compound & symmetry & theory & result \\
\hline
Be$_2$Au$_2$Cu$_3$ & C2/m & r2SCAN & formation energy -0.10 eV/atom \\
Rb2Rh2NpS6 & C2/m & r2SCAN & average Bader charge of Rb 0.82 e; average Bader charge of Rh 0.60 e; average Bader charge of Np 1.98 e; average Bader charge of S -0.80 e \\
europium oxysulfate & C2/c & r2SCAN & d$_{NN}$(S–O) 1.47 Å; d$_{NN}$(Eu–O) 2.30 Å \\
Ga$_2$Ru$_3$Mo & P4/mmm & r2SCAN & absorption cross section per unit volume of a small sphere in water from 400 to 700 nm 9.3 μm²/μm³; absorption cross section per unit volume of a small sphere in water from 700 to 1350 nm 5.2 μm²/μm³ \\